Simulation summary

With PET-OMat-S (machine-learned potential), we obtain for Fe6SnGe in P4/mmm a Voigt–Reuss–Hill shear modulus of 59.87 GPa, a Young's modulus (Voigt–Reuss–Hill average) of 153.1 GPa, an elastic stiffness coefficient c11 of 156.5 GPa, an elastic stiffness coefficient c12 of 84.36 GPa, an elastic stiffness coefficient c13 of 99.27 GPa and an elastic stiffness coefficient c33 of 158.4 GPa.